Q: What does harmonic transition-state theory on r2SCAN+rVV10//rev-vdW-DF2 give for the surface step MoCl<sub>5</sub>* + B* → MoCl<sub>4</sub>* + BCl* on the (110) face of molybdenum (remark: the same calculation in rev-vdW-DF2 missed its lab check on barriers; a lower path, on which other bonds change too, may exist; only an estimate, as no saddle converged)?
A: The log10(k<sub>f</sub>/s⁻¹) at 200 °C, per site at unit coverages is 4.2, the log10(k<sub>f</sub>/s⁻¹) at 300 °C, per site at unit coverages is 5.8, the log10(k<sub>f</sub>/s⁻¹) at 400 °C, per site at unit coverages is 6.9 and the common logarithm of the rate constant of the back reaction in s⁻¹ per site, at 300 °C and unit coverages is 0.9.

Task: estimate the harmonic transition-state theory on r2SCAN+rVV10//rev-vdW-DF2 result for RhCl(CO)<sub>2</sub>* → RhCl(CO)* + CO* on Rh(111) precovered with 6.0 H atoms/nm² (1.01 nm² cell) (remark: the same calculation in rev-vdW-DF2 missed its lab check on clean surfaces' barriers; the saddle has no imaginary mode on a rigid slab; the saddle is mainly another motion than the bond's breaking; the slab's lower magnetic state isn't used; may be too fast, as any rise to the separated fragments isn't counted).
Answer: lg(k<sub>fwd</sub>/s⁻¹) at 200 °C 11.1, lg(k<sub>fwd</sub>/s⁻¹) at 300 °C 11.4, lg(k<sub>fwd</sub>/s⁻¹) at 400 °C 11.6 and log10 of the reactive sticking probability at 300 °C, assuming no blocking by the layer 0.0

Q: What does harmonic transition-state theory on RPBE//rev-vdW-DF2 give for the surface reaction CH<sub>3</sub>Cl_ads → CH<sub>3</sub>_ads + Cl_ads on TiN(100), N/Ti termination (remark: a structure isn't fully relaxed; the reactant is unbound in this method, so this means little)?
A: The lg(k<sub>fwd</sub>/s⁻¹) at 200 °C is 10.3, the lg(k<sub>fwd</sub>/s⁻¹) at 300 °C is 10.9 and the lg(k<sub>fwd</sub>/s⁻¹) at 400 °C is 11.4.

Q: What does harmonic transition-state theory on r2SCAN+rVV10//rev-vdW-DF2 give for the elementary step CH<sub>2</sub>CC* + * → CHCC* + H* on Mo<sub>5</sub>Si<sub>3</sub>(110) with Si termination (remark: the same calculation in rev-vdW-DF2 missed its lab check on barriers)?
A: The lg(k<sub>fwd</sub>/s⁻¹) at 200 °C is 2.9, the lg(k<sub>fwd</sub>/s⁻¹) at 300 °C is 4.7, the lg(k<sub>fwd</sub>/s⁻¹) at 400 °C is 6.0 and the common logarithm of the rate constant of the back reaction in s⁻¹ per site, at 300 °C and unit coverages is 4.5.

Task: estimate the harmonic transition-state theory on rev-vdW-DF2 result for the decomposition of surface-bound CHCHC to surface-bound CHC and CH on silicon-terminated tetragonal WSi<sub>2</sub>(112) (remark: this method missed its lab check on barriers; a much lower path may exist).
Answer: lg(k<sub>fwd</sub>/s⁻¹) at 200 °C -10.5, lg(k<sub>fwd</sub>/s⁻¹) at 300 °C -6.4 and lg(k<sub>fwd</sub>/s⁻¹) at 400 °C -3.5

Task: estimate the harmonic transition-state theory on r2SCAN+rVV10//rev-vdW-DF2 result for *CH<sub>2</sub>CH<sub>2</sub>OH → *CH<sub>2</sub>CHOH + *H over Cu(111) (remark: the same calculation in rev-vdW-DF2 missed its lab check on barriers).
Answer: lg(k<sub>fwd</sub>/s⁻¹) at 200 °C 5.8, lg(k<sub>fwd</sub>/s⁻¹) at 300 °C 7.2, lg(k<sub>fwd</sub>/s⁻¹) at 400 °C 8.1 and common logarithm of the rate constant of the back reaction in s⁻¹ per site, at 300 °C and unit coverages 5.8

Q: What does harmonic transition-state theory on RPBE//rev-vdW-DF2 give for the Langmuir–Hinshelwood step cyclo[C(CH(CH<sub>2</sub>)(CH<sub>3</sub>))CHCC(CH<sub>3</sub>)(O)CHCH](a) + O(a) → cyclo[C(CH(CH<sub>2</sub>)<sub>2</sub>)CHCC(CH<sub>3</sub>)(O)CHCH](a) + OH(a) over Ru(10-15)?
A: The log10(k<sub>f</sub>/s⁻¹) at 200 °C, per site at unit coverages is -10.0, the log10(k<sub>f</sub>/s⁻¹) at 300 °C, per site at unit coverages is -6.1, the log10(k<sub>f</sub>/s⁻¹) at 400 °C, per site at unit coverages is -3.4 and the common logarithm of the rate constant of the back reaction in s⁻¹ per site, at 300 °C and unit coverages is 0.2.

Task: estimate the harmonic transition-state theory on RPBE//rev-vdW-DF2 result for the reaction Al(C2H5)2Cl* → Al(C2H5)2* + Cl* on Al-terminated RuAl(100) (remark: the saddle has no imaginary mode on a rigid slab).
Answer: lg(k<sub>fwd</sub>/s⁻¹) at 200 °C 8.5, lg(k<sub>fwd</sub>/s⁻¹) at 300 °C 9.4, lg(k<sub>fwd</sub>/s⁻¹) at 400 °C 9.9, common logarithm of the rate constant of the back reaction in s⁻¹ per site, at 300 °C and unit coverages 10.9 and reactive sticking coefficient at 300 °C (log10) -3.4

Task: estimate the harmonic transition-state theory on rev-vdW-DF2 result for HCOOH* → HCO* + OH* on Ir(111) precovered with 11.6 F atoms/nm² (1.03 nm² cell) (remark: this method missed its lab check on clean surfaces' barriers).
Answer: lg(k<sub>fwd</sub>/s⁻¹) at 200 °C 5.9, lg(k<sub>fwd</sub>/s⁻¹) at 300 °C 7.0, lg(k<sub>fwd</sub>/s⁻¹) at 400 °C 7.8 and common logarithm of the rate constant of the back reaction in s⁻¹ per site, at 300 °C and unit coverages 9.8

Q: What does harmonic transition-state theory on r2SCAN+rVV10//rev-vdW-DF2 give for the reaction CH4* → CH3* + H* on Al/Ni-terminated NiAl(110) precovered with 5.3 CH3 per nm² (0.94 nm² cell) (remark: the same calculation in rev-vdW-DF2 missed its lab check on clean surfaces' barriers)?
A: The lg(k<sub>fwd</sub>/s⁻¹) at 200 °C is -3.1, the lg(k<sub>fwd</sub>/s⁻¹) at 300 °C is -0.7, the lg(k<sub>fwd</sub>/s⁻¹) at 400 °C is 0.9, the common logarithm of the rate constant of the back reaction in s⁻¹ per site, at 300 °C and unit coverages is 3.6 and the log10 of the reactive sticking probability at 300 °C, assuming no blocking by the layer is -12.0.

Task: estimate the harmonic transition-state theory on optB88-vdW//rev-vdW-DF2 result for BOC(CH<sub>3</sub>)(CHC(CH<sub>3</sub>)(O))* → acac* + B* on the Co(0001) surface (acac: acetylacetonate) (remark: the same calculation in rev-vdW-DF2 missed its lab check on barriers; only an estimate, as no saddle converged).
Answer: lg(k<sub>fwd</sub>/s⁻¹) at 200 °C -6.4, lg(k<sub>fwd</sub>/s⁻¹) at 300 °C -3.1, lg(k<sub>fwd</sub>/s⁻¹) at 400 °C -0.7 and common logarithm of the rate constant of the back reaction in s⁻¹ per site, at 300 °C and unit coverages 3.9

Q: What does harmonic transition-state theory on rev-vdW-DF2 give for Ta(CH<sub>3</sub>O)<sub>5</sub>(ads) → Ta(CH<sub>3</sub>O)<sub>4</sub>(ads) + CH<sub>3</sub>O(ads) on Al<sub>3</sub>Ta(110) with Al termination (remark: this method missed its lab check on barriers; no saddle, as the path falls straight to the products)?
A: The lg(k<sub>fwd</sub>/s⁻¹) at 200 °C is 7.0, the lg(k<sub>fwd</sub>/s⁻¹) at 300 °C is 7.7, the lg(k<sub>fwd</sub>/s⁻¹) at 400 °C is 8.2, the common logarithm of the rate constant of the back reaction in s⁻¹ per site, at 300 °C and unit coverages is 6.6 and the reactive sticking coefficient at 300 °C (log10) is 0.0.

Q: What does harmonic transition-state theory on r2SCAN+rVV10//rev-vdW-DF2 give for CH<sub>3</sub>CH(CH<sub>2</sub>)CH<sub>3</sub> ligand detachment from Sc(CH<sub>3</sub>CH(CH<sub>2</sub>)CH<sub>3</sub>)I2* to give ScI<sub>2</sub>* and CH<sub>3</sub>CH(CH<sub>2</sub>)CH<sub>3</sub>* on the Al/Sc termination of Al<sub>3</sub>Sc(111) (remark: the same calculation in rev-vdW-DF2 missed its lab check on barriers; the saddle is mainly another motion than the bond's breaking)?
A: The lg(k<sub>fwd</sub>/s⁻¹) at 200 °C is 5.1, the lg(k<sub>fwd</sub>/s⁻¹) at 300 °C is 6.3, the lg(k<sub>fwd</sub>/s⁻¹) at 400 °C is 7.2 and the common logarithm of the rate constant of the back reaction in s⁻¹ per site, at 300 °C and unit coverages is 8.7.

Q: What does harmonic transition-state theory on r2SCAN+rVV10//rev-vdW-DF2 give for the breakup of surface-bound SiClF<sub>2</sub> into surface-bound SiClF and F fragments on (021)-oriented, Si-terminated C49 TiSi<sub>2</sub> (crystal axes chosen so that a < c < b) (remark: the same calculation in rev-vdW-DF2 missed its lab check on barriers)?
A: The lg(k<sub>fwd</sub>/s⁻¹) at 200 °C is 4.2, the lg(k<sub>fwd</sub>/s⁻¹) at 300 °C is 5.7, the lg(k<sub>fwd</sub>/s⁻¹) at 400 °C is 6.7 and the common logarithm of the rate constant of the back reaction in s⁻¹ per site, at 300 °C and unit coverages is 5.7.

Task: estimate the harmonic transition-state theory on r2SCAN+rVV10//rev-vdW-DF2 result for the surface reaction CHNH<sub>2</sub>_ads → CHNH_ads + H_ads on HfN(100), Hf/N termination (remark: the same calculation in rev-vdW-DF2 missed its lab check on barriers).
Answer: lg(k<sub>fwd</sub>/s⁻¹) at 200 °C 8.4, lg(k<sub>fwd</sub>/s⁻¹) at 300 °C 9.2 and lg(k<sub>fwd</sub>/s⁻¹) at 400 °C 9.8

Task: estimate the harmonic transition-state theory on RPBE//rev-vdW-DF2 result for the elementary step (CH<sub>3</sub>)<sub>3</sub>CNH<sub>2</sub>* + * → (CH<sub>3</sub>)<sub>3</sub>CNH* + H* on TaSi<sub>2</sub>(10-12) with Si termination.
Answer: lg(k<sub>fwd</sub>/s⁻¹) at 200 °C 2.2, lg(k<sub>fwd</sub>/s⁻¹) at 300 °C 4.1, lg(k<sub>fwd</sub>/s⁻¹) at 400 °C 5.4, common logarithm of the rate constant of the back reaction in s⁻¹ per site, at 300 °C and unit coverages 0.9 and reactive sticking coefficient at 300 °C (log10) -10.6